Calculated properties

With r²SCAN, we obtain for CoTe (cobalt(II) telluride) [I4/m, #87] an elastic constant C33 of 211.1 GPa, an elastic constant C44 of 65.44 GPa, a Poisson's ratio (Hill) of 0.321, a longitudinal wave speed c_L in a polycrystal of 4.318 km/s, a transverse elastic wave velocity in the polycrystal of 2.217 km/s and a Debye temperature Θ_D from the average sound velocity of 276.2 K.

Calculations on MnAuAg [I4mm] with GGA-PBEsol yield an elastic constant C33 of 188.3 GPa, an elastic constant C44 of 69.90 GPa, a maximum local spin moment of 3.812 μB, a K_MCA (> 0 for an easy axis) of -0.960 MJ/m³ and an orbital magnetic moment of the most magnetic element of -0.002 μB.

With GGA-PBEsol, we obtain for LaIr₂GaSi [I4mm, #107] an elastic constant C33 of 216.4 GPa, an elastic constant C44 of 89.16 GPa, a Poisson's ratio (Hill) of 0.257, a longitudinal wave speed c_L in a polycrystal of 4.784 km/s, a transverse elastic wave velocity in the polycrystal of 2.735 km/s and a Debye temperature Θ_D from the average sound velocity of 346.4 K.

With HSE, we obtain for SrCuZnGe₂ [I-4m2, #119] an elastic constant C33 of 131.5 GPa, an elastic constant C44 of 56.69 GPa, a Poisson's ratio (Hill) of 0.206, a longitudinal wave speed c_L in a polycrystal of 4.669 km/s, a transverse elastic wave velocity in the polycrystal of 2.840 km/s and a Debye temperature Θ_D from the average sound velocity of 347.1 K.

Calculations on Nb₈Ru₃Zn [P4/mmm, #123] with GGA-PBEsol yield an elastic constant C33 of 303.9 GPa, an elastic constant C44 of 65.48 GPa, a Poisson's ratio (Hill) of 0.380, a longitudinal wave speed c_L in a polycrystal of 5.513 km/s, a transverse elastic wave velocity in the polycrystal of 2.429 km/s and a Debye temperature Θ_D from the average sound velocity of 322.6 K.

Calculations on ScPt₅P [P4/mmm, #123] with r²SCAN yield an elastic constant C33 of 368.5 GPa, an elastic constant C44 of 60.35 GPa, a Poisson's ratio (Hill) of 0.342, a longitudinal wave speed c_L in a polycrystal of 4.542 km/s, a transverse elastic wave velocity in the polycrystal of 2.225 km/s and a Debye temperature Θ_D from the average sound velocity of 298.2 K.

With HSE, we obtain for Ti₂VAu [P4₂/mmc, #131] an elastic constant C33 of 361.5 GPa, an elastic constant C44 of 88.46 GPa, a Poisson's ratio (Hill) of 0.256, a longitudinal wave speed c_L in a polycrystal of 5.735 km/s, a transverse elastic wave velocity in the polycrystal of 3.284 km/s and a Debye temperature Θ_D from the average sound velocity of 435.6 K.

Calculations on YSc2S3 [P-3m1] with GGA-PBEsol yield an elastic constant C33 of 147.7 GPa, an elastic constant C44 of 90.95 GPa, a Poisson's ratio (Hill) of 0.278, a longitudinal wave speed c_L in a polycrystal of 6.585 km/s, a transverse elastic wave velocity in the polycrystal of 3.649 km/s and a Debye temperature Θ_D from the average sound velocity of 460.4 K.

Calculations on V₄AuAlSi₂ [P-6m2, #187] with HSE yield an elastic constant C33 of 242.2 GPa, an elastic constant C44 of 88.02 GPa and a Poisson's ratio (Hill) of 0.341.

Calculations on K₅AuBi₂ [R-3m, #166] with r²SCAN yield an elastic constant C33 of 41.83 GPa, an elastic constant C44 of 1.43 GPa and a Poisson's ratio (Hill) of 0.355.

With GGA-PBEsol, we obtain for Nb₂Mn₃Au [P6₃/mmc, #194] an elastic constant C33 of 397.7 GPa, an elastic constant C44 of 91.56 GPa, a Poisson's ratio (Hill) of 0.315, a longitudinal wave speed c_L in a polycrystal of 5.940 km/s, a transverse elastic wave velocity in the polycrystal of 3.090 km/s and a Debye temperature Θ_D from the average sound velocity of 429.5 K.

Calculations on NiWAs2 [P63/mmc] with r²SCAN yield an elastic constant C33 of 294.6 GPa, an elastic constant C44 of 127.8 GPa, a Poisson's ratio (Hill) of 0.272, a longitudinal wave speed c_L in a polycrystal of 5.265 km/s, a transverse elastic wave velocity in the polycrystal of 2.948 km/s and a Debye temperature Θ_D from the average sound velocity of 394.3 K.